Relaxed structures from a DFT study of Ir on In's site in InAl3As4 (P-43m)

They can include metastable forms and reference structures, such as a clean host or a free molecule. Learned potentials proposed many of the starting structures, and made any amorphous part.

A periodic cell (Al36As48In11Ir, charge -2, atomic moments summing to 1.2 μB), relaxed in r2SCAN:
96
Lattice="5.7807 11.5614 5.7807 5.7807 5.7807 -11.5614 -5.7807 11.5614 -5.7807" pbc="T T T"
As 1.34 18.684 -15.985
Al 2.908 23.128 -14.43
As 1.5 15.839 -13.082
As 4.247 18.846 -13.093
As 4.273 24.672 -13.064
Al 2.882 14.459 -11.574
In -0.004 17.353 -11.586
In 5.778 17.371 -11.561
Al 2.891 20.241 -11.574
In 5.778 23.16 -11.562
As 4.276 10.039 -10.06
As 1.512 13.067 -10.059
As -1.499 15.841 -10.067
As 4.28 15.837 -10.064
As 1.51 18.853 -10.057
As 4.281 21.623 -10.064
As 7.281 24.666 -10.058
As 7.291 13.061 -10.049
As 7.307 18.839 -10.028
Al 5.809 8.596 -8.735
Al 2.894 11.541 -8.681
Al -0.001 14.448 -8.671
Al 5.792 14.458 -8.665
Al 2.893 17.337 -8.673
Al -0.001 20.23 -8.667
Al 5.796 20.242 -8.673
Al 2.889 23.121 -8.666
Al 8.651 23.127 -8.687
Al 5.728 26.089 -8.732
Al 8.736 17.369 -8.597
As 4.254 7.298 -7.296
As 7.275 10.042 -7.309
As 1.493 10.059 -7.279
As -1.516 13.079 -7.3
As 4.27 13.067 -7.296
As 1.501 15.84 -7.282
As 7.293 15.837 -7.281
As 4.276 18.852 -7.3
As 1.5 21.616 -7.277
As 7.311 21.607 -7.284
As 4.269 24.651 -7.307
As 10.192 18.691 -7.119
Al 2.887 8.666 -5.779
In -0.021 11.572 -5.782
In 5.8 11.567 -5.787
Al 2.893 14.449 -5.779
In -0.01 17.341 -5.761
In 5.797 17.351 -5.779
Al 2.898 20.225 -5.776
Al 8.727 20.164 -5.811
In 5.792 23.13 -5.817
Al -2.962 14.368 -5.743
Al 8.719 14.524 -5.73
As 1.503 7.283 -4.264
As -1.514 10.059 -4.278
As 4.279 10.061 -4.279
As 1.504 13.073 -4.267
As 7.299 13.08 -4.271
As -1.535 15.819 -4.283
As 4.283 15.833 -4.278
As 10.088 16.001 -4.322
As 1.506 18.851 -4.265
As 7.294 18.853 -4.264
As 4.302 21.619 -4.305
Al -2.959 11.591 -2.96
Al 2.881 5.757 -2.881
Al -0.01 8.678 -2.893
Al 2.887 11.556 -2.884
Al 5.782 14.444 -2.877
Al -0.015 14.46 -2.886
Al 2.893 17.337 -2.888
Al 8.659 17.318 -2.886
Al 5.778 20.224 -2.901
Al 2.902 23.098 -2.898
Al 0.045 20.292 -2.844
As 1.501 4.254 -1.5
As -1.514 7.285 -1.513
As 4.264 7.287 -1.506
As 1.499 10.056 -1.495
As 4.258 13.07 -1.5
As 1.497 15.84 -1.495
As 7.263 15.831 -1.475
As 4.266 18.851 -1.507
As 1.514 21.714 -1.496
In -0.002 5.766 -0.001
Al 2.896 8.678 0.018
In 5.78 11.57 0.021
Al 8.657 14.44 0.007
Al 2.884 14.458 0.022
In 5.752 17.334 0.021
Al 2.856 20.283 -0.038
Ir 0.03 22.945 -0.038
As 4.279 10.058 1.52
As 7.293 13.067 1.525
As 4.275 15.815 1.543
Al 5.744 14.368 2.969

A periodic cell (Al36As48In11Ir, charge -3, atomic moments summing to 0.6 μB), relaxed in r2SCAN:
96
Lattice="5.7807 11.5614 5.7807 5.7807 5.7807 -11.5614 -5.7807 11.5614 -5.7807" pbc="T T T"
As 1.545 18.763 -15.556
Al 2.917 17.27 -14.336
As 4.267 13.025 -13.057
As 4.262 24.66 -13.074
As 1.493 15.76 -13.012
As 4.305 18.846 -13.034
In 5.789 11.495 -11.551
In -0.007 17.33 -11.567
Al 2.89 20.218 -11.557
Al 2.879 14.386 -11.525
In 5.791 17.344 -11.532
As -1.511 15.808 -10.067
As 4.287 21.62 -10.067
As 4.285 9.984 -10.044
As 1.491 13.023 -10.01
As 4.279 15.798 -10.047
As 1.504 18.828 -10.043
Al 5.737 26.109 -8.771
Al 2.899 11.496 -8.664
Al 5.799 14.407 -8.667
Al 2.87 17.287 -8.663
Al -0.022 20.197 -8.659
Al 5.794 20.226 -8.685
Al 2.895 23.12 -8.677
Al 5.783 8.615 -8.605
Al -0.049 14.416 -8.641
As 4.221 7.266 -7.257
As 1.475 10.039 -7.27
As 7.289 10.066 -7.259
As -1.58 12.996 -7.345
As 4.266 13.04 -7.283
As 1.455 15.827 -7.257
As 7.3 15.806 -7.291
As 4.277 18.815 -7.322
As 1.498 21.601 -7.303
As 7.323 21.584 -7.294
As 4.282 24.655 -7.333
Al -3.745 13.611 -6.263
Ir -5.507 11.955 -5.851
Al 2.86 8.652 -5.758
In -0.066 11.569 -5.778
In 5.817 11.587 -5.752
Al 2.865 14.428 -5.785
In 5.804 17.328 -5.793
Al 8.757 20.128 -5.842
Al 2.894 20.193 -5.813
In 5.798 23.129 -5.833
Al 8.795 14.565 -5.726
In -0.071 17.279 -5.649
As 10.315 16.091 -4.497
As -1.663 15.695 -4.374
As 4.305 21.574 -4.355
As -1.527 10.029 -4.259
As 4.276 10.051 -4.276
As 1.464 13.07 -4.269
As 7.338 13.116 -4.274
As 4.272 15.826 -4.293
As 7.323 18.826 -4.288
As 1.506 18.867 -4.274
As 1.5 7.254 -4.243
Al 8.772 17.278 -2.987
Al 2.876 5.711 -2.87
Al -0.019 8.646 -2.882
Al 2.86 11.545 -2.904
Al -0.083 14.522 -2.937
Al 5.791 14.451 -2.895
Al -2.805 17.271 -2.906
Al 2.886 17.345 -2.905
Al 5.793 20.206 -2.927
Al 2.874 23.01 -2.938
Al 0.043 20.286 -2.831
As 1.437 4.213 -1.56
As 4.271 7.23 -1.494
As 1.492 10.036 -1.496
As 4.258 13.06 -1.534
As 1.486 15.838 -1.533
As 7.315 15.845 -1.543
As 4.245 18.883 -1.531
As 1.383 21.794 -1.42
In 5.787 17.369 -0.056
Al 2.81 20.312 -0.052
Al 2.889 8.633 -0.002
In 5.765 11.549 -0.005
Al 8.657 14.427 -0.02
Al 2.867 14.457 -0.034
In 0.002 17.373 -0.023
As 4.255 15.862 1.424
As 1.525 7.233 1.513
As 4.273 10.025 1.495
As 7.288 13.049 1.486
As 1.53 13.063 1.51
As 1.502 18.875 1.495
Al 5.693 14.424 2.833
Al 2.917 11.551 2.901
Al 2.877 17.334 2.853
As 4.377 12.94 4.256

A periodic cell (Al36As48In11Ir, charge -1, atomic moments summing to 1.9 μB), relaxed in r2SCAN:
96
Lattice="5.7807 11.5614 5.7807 5.7807 5.7807 -11.5614 -5.7807 11.5614 -5.7807" pbc="T T T"
Ir 0 17.339 -17.34
Al 2.845 17.353 -14.496
As 1.504 15.834 -13.076
Al 2.885 14.456 -11.565
In -0.005 17.347 -11.583
Al 2.889 20.232 -11.568
As 4.276 10.051 -10.056
As 1.509 13.069 -10.052
As -1.5 15.841 -10.064
As 4.281 15.838 -10.061
As 1.505 18.845 -10.057
As 4.283 21.619 -10.064
Al 5.794 8.628 -8.715
Al 2.892 11.55 -8.674
Al -0.005 14.45 -8.669
Al 5.789 14.457 -8.666
Al 2.892 17.338 -8.67
Al 0.004 20.235 -8.67
Al 5.791 20.234 -8.669
Al 2.895 23.122 -8.671
Al 5.765 26.054 -8.714
As 4.262 7.298 -7.303
As 7.274 10.039 -7.301
As 1.497 10.059 -7.28
As -1.524 13.078 -7.298
As 4.267 13.074 -7.293
As 1.498 15.842 -7.278
As 7.295 15.837 -7.285
As 4.271 18.854 -7.288
As 1.502 21.625 -7.277
As 7.299 21.603 -7.268
As 4.275 24.649 -7.306
Al 2.891 8.669 -5.783
In -0.023 11.566 -5.785
In 5.797 11.572 -5.787
Al -2.936 14.408 -5.766
Al 2.89 14.454 -5.775
Al 8.713 14.494 -5.764
In -0.008 17.352 -5.763
In 5.801 17.354 -5.779
Al 2.89 20.235 -5.77
Al 8.715 20.191 -5.792
In 5.773 23.127 -5.787
As -4.376 12.967 -4.375
As 10.153 15.937 -4.374
As 1.508 7.288 -4.271
As -1.516 10.055 -4.276
As 4.282 10.062 -4.282
As 1.503 13.064 -4.274
As 7.307 13.083 -4.277
As -1.521 15.82 -4.287
As 4.284 15.845 -4.279
As 1.502 18.864 -4.253
As 7.299 18.859 -4.264
As 4.265 21.629 -4.264
Al 2.886 5.769 -2.888
Al -0.006 8.675 -2.895
Al 2.891 11.557 -2.888
Al -0.008 14.451 -2.89
Al 5.79 14.455 -2.889
Al -2.889 17.33 -2.887
Al 2.89 17.342 -2.884
Al 8.71 17.325 -2.931
Al 5.776 20.232 -2.892
Al 2.849 23.106 -2.851
Al 0.015 20.275 -2.846
As 1.505 4.27 -1.504
As -1.513 7.289 -1.511
As 4.267 7.293 -1.512
As 1.5 10.056 -1.499
As -1.53 13.065 -1.529
As 4.272 13.073 -1.508
As 1.497 15.837 -1.497
As 7.298 15.847 -1.515
As -1.52 18.861 -1.518
As 4.253 18.869 -1.504
As 1.405 21.719 -1.407
In -0.003 5.775 -0.002
Al 2.894 8.676 0.01
In -0.002 11.585 -0.001
In 5.781 11.573 0.021
Al 2.891 14.453 0.012
Al 8.668 14.45 -0.002
In 5.774 17.346 -0.007
In -0.001 17.37 0
Al 2.845 20.273 -0.014
As 1.508 7.284 1.51
As 4.276 10.057 1.514
As 1.525 13.06 1.526
As 7.296 13.078 1.519
As 4.292 15.823 1.518
As 1.516 18.856 1.517
Al 2.937 11.575 2.937
Al 5.769 14.41 2.935
Al 2.888 17.329 2.889
As 4.378 12.967 4.378

A periodic cell (Al36As48In11Ir, charge +1, atomic moments summing to 0.6 μB), relaxed in r2SCAN:
96
Lattice="5.7807 11.5614 5.7807 5.7807 5.7807 -11.5614 -5.7807 11.5614 -5.7807" pbc="T T T"
Al 0.046 14.502 -14.472
Al 2.901 11.559 -14.438
As 4.262 18.866 -13.078
As 4.258 24.635 -13.074
As 1.516 15.854 -13.045
In -0.021 11.602 -11.556
In 0.004 17.367 -11.558
In 5.779 17.368 -11.561
Al 2.886 20.239 -11.563
In 5.776 23.149 -11.555
Al 2.884 8.671 -11.535
Al 2.898 14.461 -11.547
As 4.278 10.068 -10.068
As -1.495 15.853 -10.055
As 4.274 15.863 -10.054
As 4.273 21.634 -10.062
As 1.509 13.08 -10.046
As 7.288 13.084 -10.047
As 1.506 18.868 -10.049
As 7.285 18.878 -10.045
As 7.297 24.632 -10.04
Al 2.91 5.84 -8.705
Al 5.75 8.64 -8.708
Al -0.021 8.707 -8.655
Al 2.89 11.563 -8.667
Al 8.658 11.554 -8.681
Al 0.018 14.484 -8.664
Al 5.766 14.462 -8.675
Al 8.644 17.341 -8.677
Al 2.885 17.361 -8.661
Al 5.772 20.252 -8.662
Al 2.896 23.145 -8.683
Al -2.921 11.624 -8.637
As 4.269 7.305 -7.283
As 7.278 10.028 -7.323
As 1.505 10.069 -7.278
As -1.489 13.091 -7.29
As 4.263 13.085 -7.288
As 1.501 15.875 -7.258
As 7.257 15.865 -7.292
As 4.249 18.888 -7.277
As 7.287 21.621 -7.266
As 1.501 21.656 -7.285
As 4.277 24.68 -7.323
As 10.102 18.743 -7.206
Al 2.904 2.927 -5.794
In 0.005 5.806 -5.785
Al 2.9 8.698 -5.769
In 0.015 11.588 -5.773
In 5.802 11.583 -5.81
Al -2.912 14.425 -5.808
Al 2.889 14.474 -5.769
Al 8.688 14.507 -5.826
In 5.757 17.375 -5.783
Al 2.863 20.266 -5.763
Al -2.895 8.709 -5.724
In -0.019 17.374 -5.746
As -4.35 12.898 -4.365
As 10.202 15.983 -4.408
As 1.523 7.294 -4.27
As -1.467 10.068 -4.26
As 4.299 10.09 -4.279
As 1.517 13.086 -4.261
As 7.317 13.114 -4.295
As -1.535 15.814 -4.278
As 4.267 15.872 -4.269
As 7.258 18.878 -4.267
As 1.487 18.903 -4.219
As 4.232 21.657 -4.245
Al 0.023 2.881 -2.871
Al 2.9 5.784 -2.883
Al 0.026 8.675 -2.876
Al 5.787 8.694 -2.885
Al -2.87 11.533 -2.879
Al 2.903 11.575 -2.884
Al -0.001 14.461 -2.885
Al 5.784 14.479 -2.907
Al 2.877 17.362 -2.868
Al -0.046 20.294 -2.845
As 1.5 4.286 -1.496
As -1.508 7.306 -1.508
As 4.275 7.307 -1.503
As 1.514 10.077 -1.494
As 4.281 13.101 -1.513
As 1.495 15.853 -1.492
As 7.307 15.868 -1.54
As 4.245 18.892 -1.492
As 1.394 21.759 -1.33
Ir -0.019 0.071 -0.019
In 0.001 5.807 0.001
Al 2.891 8.683 0.006
In 5.772 11.592 0
Al 2.893 14.467 0.007
As 4.266 10.089 1.504
As 7.29 13.099 1.493
As 4.294 15.827 1.523

A periodic cell (Al18As24In5Ir, charge -3, atomic moments summing to 0.6 μB), relaxed in r2SCAN with forces of up to 0.25 eV/Å left:
48
Lattice="-5.7807 -5.7807 5.7807 -5.7807 5.7807 5.7807 -5.7807 0 -11.5614" pbc="T T T"
Ir -6.147 0.335 -10.813
Al -8.194 0.262 -9.107
As -7.334 1.576 -7.193
As -10.336 4.52 -6.946
Al -8.633 -2.788 -5.882
In -11.522 -0.115 -5.772
In -5.764 0.062 -5.776
Al -8.795 2.976 -5.761
As -9.874 -4.22 -4.392
As -7.247 -1.467 -4.277
As -10.036 1.445 -4.249
Al -11.926 -3.457 -3.431
Al -5.791 -2.877 -2.877
Al -11.562 2.83 -2.924
Al -5.804 2.87 -2.882
Al -8.686 -0.056 -2.815
Al -14.56 -0.062 -2.729
Al -2.826 0.051 -2.741
As -10.125 -1.616 -1.585
As -7.295 -4.264 -1.475
As -13.037 1.482 -1.487
As -10.075 4.304 -1.54
As -4.294 -1.508 -1.446
As -7.284 1.491 -1.443
Al -8.704 -2.828 -0.007
In -11.511 -0.071 -0.035
Al -8.697 2.924 0.012
In -5.764 0.015 0.122
As -13.063 -1.517 1.522
As -10.074 1.511 1.502
As -4.299 1.63 1.55
As -10.007 -4.272 1.563
As -7.276 -1.552 1.57
As -7.328 4.272 1.581
Al -14.446 0.035 2.842
Al -8.673 0.002 2.875
Al -5.768 -2.926 3.068
Al -5.771 2.981 3.063
As -4.156 -1.381 4.135
As -10.128 -1.455 4.245
As -7.296 1.442 4.305
As -7.212 -4.337 4.561
Al -8.737 -2.82 5.748
In -11.617 -0.01 5.837
Al -8.741 2.771 5.792
As -7.307 4.066 7.204
As -7.39 -1.479 7.31
As -10.113 1.449 7.362

A periodic cell (Al18As24In5Ir, charge -3, atomic moments summing to 0.6 μB), relaxed in r2SCAN:
48
Lattice="-5.7807 -5.7807 5.7807 -5.7807 5.7807 5.7807 -5.7807 0 -11.5614" pbc="T T T"
As -7.166 -1.331 -10.151
Al -8.635 -0.057 -8.701
As -10.045 -1.542 -7.282
As -7.319 1.526 -7.297
Ir -11.534 -5.756 -5.787
In -11.543 -0.023 -5.788
In -5.803 0.021 -5.812
Al -8.718 2.982 -5.84
Al -8.73 -2.985 -5.744
As -10.126 -4.43 -4.34
As -13.041 -1.535 -4.288
As -7.296 -1.506 -4.292
As -10.059 1.548 -4.293
Al -11.521 -2.974 -2.951
Al -5.779 -2.862 -2.877
Al -14.453 -0.055 -2.869
Al -8.675 0.029 -2.915
Al -2.848 0.05 -2.886
Al -11.608 2.968 -2.938
As -7.26 -4.26 -1.474
As -10.052 -1.499 -1.527
As -4.247 -1.487 -1.518
As -13.061 1.512 -1.526
As -7.266 1.516 -1.511
As -10.043 4.282 -1.504
Al -8.655 -2.846 0.005
In -11.563 0.011 -0.019
In -5.746 0.009 0.011
Al -8.658 2.906 -0.001
As -10.058 -4.261 1.477
As -13.064 -1.482 1.511
As -7.253 -1.496 1.53
As -10.05 1.516 1.51
As -4.25 1.51 1.52
As -7.269 4.285 1.496
Al -11.539 -2.86 2.874
Al -8.639 0.028 2.912
Al -14.464 0.051 2.883
Al -5.708 2.964 2.928
Al -5.787 -2.982 2.95
As -7.181 -4.439 4.342
As -10.014 -1.511 4.287
As -7.255 1.548 4.289
Al -8.578 -2.984 5.74
In -11.508 0.019 5.802
Al -8.595 2.982 5.836
As -9.992 1.524 7.289
As -10.14 -1.339 10.132

A periodic cell (Al18As24In5Ir, charge +2), relaxed in HSE06:
48
Lattice="-5.7807 -5.7807 5.7807 -5.7807 5.7807 5.7807 -5.7807 0 -11.5614" pbc="T T T"
Al -8.658 0.083 -8.676
As -7.311 1.547 -7.248
Al -8.674 -2.889 -5.862
In -5.795 -0.004 -5.754
Al -8.69 2.923 -5.707
As -10.186 -4.397 -4.412
As -7.324 -1.548 -4.294
As -10.047 1.483 -4.274
Al -11.631 -2.894 -2.903
Al -2.888 -0.061 -2.884
Al -8.663 -0.027 -2.89
Al -11.485 2.924 -2.922
Al -5.769 2.863 -2.879
As -13.039 1.548 -1.557
As -7.315 -4.295 -1.548
As -10.049 -1.565 -1.547
As -4.32 -1.503 -1.516
As -7.286 1.485 -1.505
As -10.057 4.292 -1.488
As -15.963 -1.358 -1.376
In -11.538 -0.008 -0.055
Al -8.67 -2.928 -0.007
In -5.798 -0.006 0.034
Al -8.671 2.872 -0.009
As -1.395 -1.37 1.375
As -10.029 -4.294 1.532
As -7.288 -1.561 1.528
As -13.021 -1.5 1.498
As -10.055 1.486 1.489
As -4.307 1.55 1.548
As -7.286 4.295 1.47
Al -5.716 -2.896 2.885
Al -14.453 -0.062 2.867
Al -8.679 -0.028 2.872
Al -11.577 2.862 2.861
Al -5.863 2.928 2.909
As -4.249 -1.477 4.236
As -10.015 -1.553 4.275
As -7.297 1.482 4.26
As -7.16 -4.396 4.401
In -11.542 -0.008 5.732
Al -8.655 2.92 5.695
Ir -5.789 -5.767 5.782
In -5.779 0.008 5.771
Al -8.667 -2.891 5.851
As -10.036 1.543 7.236
As -7.314 -1.469 7.31
Al -8.687 0.084 8.663

A periodic cell (Al18As24In5Ir, charge +1, net moment 1 μB), relaxed in HSE06:
48
Lattice="-5.7807 -5.7807 5.7807 -5.7807 5.7807 5.7807 -5.7807 0 -11.5614" pbc="T T T"
As -7.301 1.534 -7.263
Al -8.68 -2.918 -5.847
In -5.784 -0.003 -5.766
Al -8.668 2.941 -5.75
As -10.177 -4.427 -4.451
As -13.064 -1.492 -4.274
As -7.323 -1.539 -4.303
As -10.046 1.521 -4.289
Al -11.519 2.971 -2.955
Al -11.596 -2.94 -2.942
Al -8.671 -0.008 -2.904
Al -14.416 0.062 -2.923
Al -5.76 2.875 -2.875
Al -2.881 -0.042 -2.848
As -10.05 -1.563 -1.559
As -13.022 1.558 -1.57
As -7.317 -4.293 -1.544
As -4.325 -1.505 -1.505
As -7.284 1.489 -1.5
As -10.046 4.292 -1.502
As -15.852 -1.326 -1.426
In -11.536 -0.002 -0.062
Al -8.67 -2.914 -0.002
Al -8.667 2.884 -0.001
In -5.797 -0.003 0.051
As -1.483 -1.315 1.42
As -10.025 -4.294 1.537
As -13.012 -1.5 1.497
As -10.054 1.49 1.494
As -7.289 4.299 1.496
As -7.285 -1.562 1.551
As -4.32 1.557 1.564
Al -14.459 -0.044 2.842
Al -5.748 -2.942 2.937
Al -8.667 -0.008 2.895
Al -2.922 0.063 2.917
Al -11.582 2.873 2.866
Al -5.822 2.97 2.946
As -10.017 -1.537 4.292
As -4.275 -1.497 4.266
As -7.294 1.521 4.284
As -7.177 -4.423 4.456
Al -8.667 2.943 5.748
Al -8.665 -2.912 5.843
In -11.55 0.001 5.755
In -5.777 0.015 5.776
Ir -5.778 5.706 5.773
As -10.039 1.535 7.261

A periodic cell (Al18As24In5Ir, net moment 2 μB), relaxed in HSE06:
48
Lattice="-5.7807 -5.7807 5.7807 -5.7807 5.7807 5.7807 -5.7807 0 -11.5614" pbc="T T T"
As -7.332 1.545 -7.263
Al -8.709 -2.965 -5.799
In -5.819 -0.001 -5.785
Al -8.709 2.981 -5.774
As -10.129 -4.458 -4.343
As -7.329 -1.542 -4.298
As -10.06 1.534 -4.292
Al -11.572 -2.96 -2.931
Al -8.682 0 -2.911
Al -2.904 -0.021 -2.908
Al -11.547 2.976 -2.941
As -13.037 1.543 -1.557
As -7.279 -4.284 -1.503
As -10.056 -1.545 -1.548
As -4.303 -1.496 -1.516
As -7.285 1.49 -1.507
As -10.053 4.287 -1.489
Al -8.669 -2.897 -0.002
In -11.547 0 -0.045
In -5.787 -0.003 0.035
Al -8.669 2.881 -0.002
As -1.442 -1.302 1.436
As -10.062 -4.285 1.496
As -13.035 -1.492 1.507
As -7.28 -1.544 1.543
As -10.053 1.491 1.504
As -4.305 1.542 1.55
As -7.284 4.29 1.482
Al -5.769 -2.965 2.926
Al -11.547 -2.897 2.894
Al -14.435 -0.021 2.9
Al -8.658 -0.001 2.905
Al -2.917 0.03 2.914
Al -11.576 2.883 2.878
Al -5.792 2.976 2.932
As -7.218 -4.461 4.346
As -10.01 -1.544 4.29
As -4.281 -1.53 4.278
As -7.279 1.535 4.284
Ir -5.779 -5.776 5.78
Al -8.631 -2.963 5.795
In -11.517 0 5.774
In -5.778 0.002 5.775
Al -8.63 2.979 5.768
As -7.276 -1.526 7.276
As -10.007 1.544 7.259
Al -8.642 0.027 8.641
As -10.119 -1.306 10.119

A periodic cell (Al18As24In5Ir, charge -1, net moment 3 μB), relaxed in HSE06:
48
Lattice="-5.7807 -5.7807 5.7807 -5.7807 5.7807 5.7807 -5.7807 0 -11.5614" pbc="T T T"
Al -8.632 -0.012 -8.708
As -7.298 1.519 -7.289
Al -8.713 -2.924 -5.779
In -5.786 0.004 -5.791
Al -8.707 2.926 -5.804
As -10.153 -4.364 -4.373
As -7.299 -1.515 -4.29
As -10.056 1.512 -4.28
Al -11.559 -2.925 -2.935
Al -5.786 -2.884 -2.891
Al -8.674 0 -2.898
Al -2.848 0.021 -2.854
Al -11.581 2.925 -2.931
As -7.297 -4.282 -1.516
As -10.062 -1.52 -1.523
As -4.265 -1.506 -1.51
As -13.071 1.521 -1.523
As -7.28 1.504 -1.505
As -10.055 4.277 -1.517
Al -8.669 -2.887 -0.001
In -11.573 -0.002 -0.022
In -5.763 -0.001 0.011
Al -8.669 2.9 -0.002
As -1.41 -1.408 1.409
As -10.044 -4.283 1.51
As -13.073 -1.504 1.503
As -7.274 -1.516 1.516
As -10.06 1.503 1.499
As -4.269 1.521 1.518
As -7.283 4.28 1.509
Al -14.491 0.021 2.847
Al -11.555 -2.885 2.883
Al -5.782 -2.926 2.928
Al -8.666 0 2.891
Al -5.761 2.926 2.925
As -10.039 -1.516 4.282
As -4.26 -1.5 4.259
As -7.284 1.512 4.275
As -7.188 -4.364 4.368
Ir -5.779 -5.778 5.778
Al -8.627 -2.924 5.774
In -11.551 0.004 5.78
In -5.778 -0.01 5.776
Al -8.632 2.925 5.8
As -7.299 -1.497 7.296
As -10.043 1.518 7.284
Al -8.708 -0.011 8.703
As -10.15 -1.408 10.147

A periodic cell (Al18As24In5Ir, charge -2, net moment 2 μB), relaxed in HSE06:
48
Lattice="-5.7807 -5.7807 5.7807 -5.7807 5.7807 5.7807 -5.7807 0 -11.5614" pbc="T T T"
As -7.293 1.521 -7.29
Al -8.743 -2.963 -5.756
In -5.785 0.006 -5.796
Al -8.702 2.954 -5.832
As -10.215 -4.438 -4.441
As -7.311 -1.511 -4.298
As -10.062 1.547 -4.29
Al -11.534 -2.965 -2.971
Al -5.795 -2.871 -2.889
Al -8.683 0.02 -2.91
Al -11.61 2.964 -2.943
Al -2.825 0.051 -2.824
As -7.302 -4.278 -1.518
As -10.064 -1.518 -1.536
As -4.263 -1.499 -1.514
As -15.834 -1.378 -1.496
As -13.063 1.53 -1.524
As -7.277 1.509 -1.505
As -10.049 4.284 -1.525
Al -8.67 -2.871 0
In -11.576 -0.002 -0.028
In -5.761 -0.004 0.018
Al -8.67 2.909 -0.002
As -10.04 -4.279 1.514
As -13.075 -1.496 1.507
As -7.272 -1.517 1.533
As -1.488 -1.359 1.477
As -10.063 1.51 1.501
As -4.278 1.526 1.519
As -7.291 4.287 1.518
Al -14.516 0.051 2.819
Al -11.549 -2.871 2.882
Al -8.657 0.02 2.904
Al -2.904 -0.009 2.9
Al -5.735 2.96 2.934
Al -5.808 -2.969 2.967
As -10.03 -1.511 4.291
As -4.286 -1.52 4.286
As -7.28 1.548 4.286
As -7.132 -4.435 4.44
Al -8.602 -2.958 5.754
In -11.553 0.007 5.787
In -5.778 -0.003 5.776
Al -8.633 2.959 5.832
Ir -5.769 5.587 5.764
As -7.271 -1.515 7.27
As -10.047 1.524 7.283
Al -8.655 -0.004 8.654

A periodic cell (Al18As24In5Ir, charge -3, net moment 1 μB), relaxed in HSE06:
48
Lattice="-5.7807 -5.7807 5.7807 -5.7807 5.7807 5.7807 -5.7807 0 -11.5614" pbc="T T T"
As -7.016 -1.224 -10.264
Al -8.562 -0.049 -8.741
As -7.346 1.518 -7.222
Al -9.527 -3.708 -6.279
Ir -11.281 -5.356 -5.832
In -11.497 -0.03 -5.791
Al -8.77 2.973 -5.794
In -5.885 -0.027 -5.666
As -13.019 -1.564 -4.318
As -7.424 -1.603 -4.315
As -10.07 1.532 -4.239
As -9.998 -4.323 -3.993
Al -5.845 -2.77 -2.873
Al -14.43 -0.089 -2.911
Al -8.616 -0.015 -2.908
Al -2.86 0.037 -2.886
Al -11.64 2.995 -2.949
Al -11.574 -2.931 -2.829
As -13.116 1.504 -1.569
As -4.237 -1.482 -1.485
As -10.097 -1.438 -1.473
As -7.284 1.542 -1.488
As -7.238 -4.255 -1.425
As -10.111 4.254 -1.413
Al -8.699 -2.848 -0.003
In -11.619 0.077 0.022
In -5.733 0.058 0.003
Al -8.682 2.893 0.045
As -10.061 -4.258 1.501
As -13.089 -1.477 1.536
As -7.303 -1.438 1.462
As -4.222 1.539 1.532
As -7.254 4.284 1.512
As -10.092 1.547 1.57
Al -5.832 -2.879 2.842
Al -11.551 -2.857 2.892
Al -8.661 0.041 2.916
Al -14.437 -0.037 3.043
Al -5.71 2.965 2.958
As -7.151 -4.385 4.246
As -4.276 -1.525 4.187
As -10.014 -1.509 4.298
As -7.245 1.532 4.304
Al -8.56 -2.988 5.714
In -11.481 0.036 5.833
Al -8.536 3.021 5.848
As -9.962 1.56 7.295
As -10.169 -1.302 10.167

A periodic cell (Al18As24In5Ir, charge -4), relaxed in HSE06:
48
Lattice="-5.7807 -5.7807 5.7807 -5.7807 5.7807 5.7807 -5.7807 0 -11.5614" pbc="T T T"
Al -8.557 -0.065 -8.764
As -10.001 -1.456 -7.306
As -7.284 1.5 -7.324
Al -8.728 2.911 -5.865
Al -8.8 -2.971 -5.732
In -5.738 0.101 -5.747
As -10.352 -4.499 -4.555
As -7.299 -1.51 -4.316
As -10.076 1.514 -4.291
As -13.11 -1.445 -4.225
Al -11.558 -2.976 -3.029
Al -5.795 -2.89 -2.89
Al -8.68 0.006 -2.922
Al -11.633 2.928 -2.931
Al -2.002 -0.516 -2.024
As -10.092 -1.521 -1.578
As -7.282 1.54 -1.558
As -7.386 -4.256 -1.536
As -4.232 -1.587 -1.478
As -13.124 1.526 -1.503
As -10.084 4.291 -1.512
In -11.621 -0.031 -0.06
In -5.734 0.017 -0.084
Al -8.778 -2.883 0.027
Al -8.68 2.902 -0.005
As -7.288 -1.447 1.429
As -13.134 -1.492 1.481
As -10.095 1.483 1.466
As -4.212 1.456 1.456
As -7.25 4.195 1.535
As -9.964 -4.32 1.606
Al -11.535 -2.872 2.78
Al -14.603 0.075 2.765
Al -5.781 -2.816 2.896
Al -8.675 0.009 2.882
Al -5.67 2.844 2.886
As -7.254 -4.014 4.312
As -10.131 -1.44 4.27
As -7.295 1.513 4.27
As -4.419 4.32 4.373
Ir -6.107 5.671 5.434
Al -8.675 -2.811 5.78
In -11.663 0.032 5.795
In -5.801 -0.035 5.765
Al -8.669 2.852 5.898
As -7.173 4.332 7.142
As -10.118 1.466 7.337
Al -8.787 -0.048 8.782

A periodic cell (Al18As24In5Ir), relaxed in HSE06:
48
Lattice="-5.7807 -5.7807 5.7807 -5.7807 5.7807 5.7807 -5.7807 0 -11.5614" pbc="T T T"
As -7.299 1.53 -7.276
Al -8.699 -2.955 -5.829
In -5.784 -0.001 -5.779
Al -8.659 2.964 -5.791
As -10.201 -4.487 -4.514
As -13.031 -1.516 -4.303
As -7.328 -1.535 -4.313
As -10.052 1.559 -4.299
Al -11.566 -2.991 -2.987
Al -14.359 0.052 -2.967
Al -11.56 3.018 -2.978
Al -5.809 -2.897 -2.909
Al -8.682 0.008 -2.919
Al -2.866 -0.017 -2.815
As -10.056 -1.566 -1.575
As -13.011 1.566 -1.579
As -7.32 -4.296 -1.543
As -4.325 -1.503 -1.502
As -15.753 -1.285 -1.487
As -7.284 1.492 -1.501
As -10.041 4.295 -1.515
In -11.536 0.001 -0.07
Al -8.672 -2.902 -0.001
Al -8.667 2.894 -0.001
In -5.799 -0.004 0.06
As -10.024 -4.297 1.538
As -13.013 -1.495 1.495
As -1.557 -1.252 1.467
As -10.055 1.495 1.498
As -7.296 4.303 1.511
As -7.282 -1.566 1.57
As -4.333 1.562 1.575
Al -14.477 -0.02 2.812
Al -11.536 -2.896 2.902
Al -8.658 0.009 2.912
Al -5.781 -2.994 2.985
Al -2.976 0.049 2.957
Al -5.783 3.013 2.967
As -10.016 -1.531 4.304
As -4.305 -1.521 4.294
As -7.29 1.56 4.296
As -7.161 -4.476 4.521
Al -8.653 -2.944 5.829
In -11.552 0.006 5.77
In -5.776 0.026 5.775
Al -8.669 2.976 5.794
Ir -5.768 5.56 5.754
As -10.039 1.536 7.274
